compound, theory, remark, thermochemical threshold at 0 K [eV]
electron-induced dipolar dissociation of gaseous TeO2F2 into F⁻ and rearranged TeO2F⁺, PBE0-D3(BJ)//ωB97X-D3(BJ), not checked against measurements, 10.00
gas-phase dissociative ionization e⁻ + IrMeCl → IrCl + CH3⁺ + 2 e⁻, PBE0-D3(BJ)//ωB97X-D3(BJ), not checked against measurements; a ground state's spin is unsure, 12.68
gas-phase dissociative electron attachment e⁻ + GeMe(NMe2) → Ge(NMe2)⁻ + CH3, PBE0-D3(BJ)//ωB97X-D3(BJ), not checked against measurements; a ground state's spin is unsure, 2.26
gas-phase dissociative electron attachment e⁻ + MoOCl(OiPr) → MoCl(OiPr) + O⁻, ωB97M-V//ωB97X-D3(BJ), not checked against measurements, 5.16